MoErO<sub>4</sub>Cl (C2/m), S<sub>Cl</sub> by r2SCAN with HSE06 band edges (remark: 4f levels left out) -> trap level E<sub>t</sub> − E<sub>v</sub> (+3/+2) 0.65 eV, trap depth E<sub>c</sub> − E<sub>t</sub> (+3/+2) 3.11 eV, trap level E<sub>t</sub> − E<sub>v</sub> (+2/+1) 0.78 eV, trap depth E<sub>c</sub> − E<sub>t</sub> (+2/+1) 2.98 eV, trap level E<sub>t</sub> − E<sub>v</sub> (+1/0) 2.09 eV, trap depth E<sub>c</sub> − E<sub>t</sub> (+1/0) 1.67 eV
(010)-oriented ZnNi<sub>3</sub>La<sub>3</sub> surface (Cmcm), 2 La termination above Ni by r²SCAN -> directionally averaged tensile surface stress 2.2 N/m